How well do first-principles methods describe MnZrF6 (R-3)?

### Density
| source | value | notes |
|---|---|---|
| lab | 3.18 g/cm³ | hexagonal, LiSbF6 type, X-ray density |
| DFT (r2SCAN) | 3.116 g/cm³ | calculated |
| r2SCAN+U | 3.28 g/cm³ | calculated |
| DFT (PBEsol) | 3.127 g/cm³ | calculated |

### Lattice constant c
| source | value | notes |
|---|---|---|
| lab | 14.14 Å | hexagonal, LiSbF6 type, X-ray powder diffraction |
| lab | 14.12 Å | LiSbF6 type, low-temperature form, at or below 143 K |
| DFT (PBEsol) | 14.24 Å | calculated |
| DFT (r2SCAN) | 14.25 Å | calculated |

### Lattice constant a
| source | value | notes |
|---|---|---|
| lab | 5.77 Å | hexagonal, LiSbF6 type, X-ray powder diffraction |
| DFT (r2SCAN) | 5.806 Å | calculated |
| DFT (PBEsol) | 5.797 Å | calculated |